DFT results

Mg2Se4Si (space group Fd-3m, No. 227) by GGA-PBEsol => Hill-averaged shear modulus GH 29.02 GPa, aggregate Young's modulus Y (VRH) 75.68 GPa, C11 94.18 GPa, C12 49.39 GPa, C44 34.51 GPa, Hill-averaged Poisson ratio 0.304
AgMn2InTe4 (space group I-42m), +1.5% biaxial strain in the (001) plane, other dimensions held by HSE (remark: without LO-TO splitting) => highest Γ-point phonon frequency 175 cm⁻¹
RbLi2YCl6 (space group R-3), +5.4% shear strain between [0001] and [1-100] by HSE => lowest optical-branch frequency at the BZ center (negative for an imaginary mode) 36.14 cm⁻¹
Co2FeNi3Pt6 (space group C2/m, No. 12) by SevenNet-0 (machine-learned potential) => transverse wave speed cT in a polycrystalline solid 2.110 km s⁻¹, θD from elastic constants 296.9 K
Ca2LaNiSr (space group P4/mmm, No. 123), -1.5% (100) biaxial strain by GGA-PBEsol => density of states within about 0.2 eV of the Fermi energy 0.790 states/eV per atom, strain energy 3.236 meV atom⁻¹, average in-plane stress (σxx + σyy)/2 (tensile > 0) -1.053 GPa
Pb3W2N6 (space group I4/mmm), on the lattice of Ca3W2N6 by GGA-PBEsol => lowest optical-branch frequency at the BZ center (negative for an imaginary mode) 41.91 cm⁻¹
CuOSY (space group R-3m, No. 166) by MACE-MPA-0 (machine-learned potential) => C44 34.77 GPa, Hill-averaged Poisson ratio 0.300, aggregate compressional wave velocity VP 5.266 km s⁻¹, transverse wave speed cT in a polycrystalline solid 2.812 km s⁻¹, θD from elastic constants 372.3 K
ordered Rb3Au2Br0.5Cl0.5 (space group I4/mmm, No. 139), using the Cs6Au4BrCl cell parameters by r²SCAN => theoretical Eg (direct) 1.632 eV
Br2ClI3K2Zr (space group Cm, No. 8) by HSE => heat of formation -1.67 eV atom⁻¹
Pt8Co2ZnHg (space group I4/mmm) by LDA => magnetization M 0.44 Bohr magnetons per atom
C3Mo2NbTa (space group R3m, No. 160) by r²SCAN+SOC => heat of formation -0.29 eV atom⁻¹
CoMn8 (space group I4/mmm, No. 139), using the CoNi8 cell parameters by PET-OMat-S (machine-learned potential) => lowest optical-branch frequency at the BZ center (negative for an imaginary mode) 148.6 cm⁻¹
CuPt3 (space group P63/mmc, No. 194) by LDA => volume per atom 14.0 A^3/atom
magnesium boronitride (Mg3BN3) (space group P4/mmm, No. 123) by LDA (remark: doubtful: the gap is so narrow that the bands may be inverted) => conduction-band effective mass 0.26 m_e
Ca3InO (space group Pm-3m, No. 221), pressurized to 2 GPa by GGA-PBEsol (remark: doubtful) => electron-phonon coupling constant λ 0.455
TiTaZrAl5 (space group P4/mmm) by r²SCAN => heat of formation -0.40 eV atom⁻¹
ordered Mg0.2Cd0.4Zn0.4Se (space group Imm2, No. 44) by r²SCAN => D_calc 4.991 g/cc, average nearest-neighbor distance 2.527 angstrom, lattice parameter along the a axis 4.160 angstrom, lattice parameter b 4.164 angstrom, lattice constant c 29.76 angstrom, average of the 4 shortest interatomic distances from the Se site 2.560 angstrom
ordered NaAlSe0.5S1.5 (space group P1, No. 1) by HSE => maximum zone-centre phonon frequency ω_max of the modelled cell 505.8 cm⁻¹, E_mix (ref. NaAlSe2 and NaAlS2, both C2/c) 2.555 meV atom⁻¹
In5GaP6 (space group P3m1) by GGA-PBEsol (remark: without LO-TO splitting) => highest Γ-point phonon frequency 356 cm⁻¹
ordered Cd0.75Zn0.25S0.25Te0.75 (space group P3m1, No. 156) by Stillinger-Weber (force field) => bulk modulus K 49 GPa
HfMn3P2 (space group I4mm, No. 107) by MACE-MPA-0 (machine-learned potential) (remark: without LO-TO splitting) => highest Γ-point phonon frequency 320 cm⁻¹
Nb2Sn (space group Cmmm, No. 65) by GGA-PBEsol => heat of formation -0.14 eV atom⁻¹
ZnCd3Te4 (space group Pmm2) by GGA-PBEsol => direction-averaged hole mass mh (harmonic mean) 0.152 m_e, Hill-averaged shear modulus GH 16.00 GPa, aggregate Young's modulus Y (VRH) 42.74 GPa, Hill-averaged Poisson ratio 0.335, aggregate compressional wave velocity VP 3.326 km s⁻¹
LaNaTe2 (space group R-3m, No. 166) by optB88-vdW => θD from elastic constants 200.6 K
AgNi3 (space group C2/m, No. 12) by optB88-vdW => theoretical energy band gap 0.00 eV
OTi6 (space group P-31m, No. 162), +1% (11-20) biaxial strain by r²SCAN => out-of-plane strain normal to (11-20) -0.857 %
AgK2O2Rb (space group I4/mmm, No. 139) by PET-OMat-S (machine-learned potential) => C44 0.45 GPa, Hill-averaged Poisson ratio 0.409, aggregate compressional wave velocity VP 3.178 km s⁻¹, transverse wave speed cT in a polycrystalline solid 1.247 km s⁻¹, θD from elastic constants 145.6 K
CaCdSe2 (space group R-3m, No. 166) by DD-PBE0 => theoretical Eg (direct) 2.433 eV
AuNiSrZn (space group R3m, No. 160), using the SrNiCuZn cell parameters by SCAN+rVV10 => density of states within about 0.2 eV of the Fermi energy 0.394 states/eV per atom, mean Fermi velocity ⟨vF⟩ 5.664 10⁵ m/s
AsBaFe2P (space group I4mm, No. 107), uniaxial strain ∥ [100]: -0.75% by HSE => density of states within about 0.2 eV of the Fermi energy 0.309 states/eV per atom
BeSe2Zn (space group P-4m2, No. 115), uniaxial strain ∥ [001]: +2%, transverse dimensions constant by B1WC => theoretical energy band gap 3.22 eV
Hf2N2Zr (space group R3m, No. 160) by PET-MAD-S 1.6 (machine-learned potential) => heat of formation -1.58 eV atom⁻¹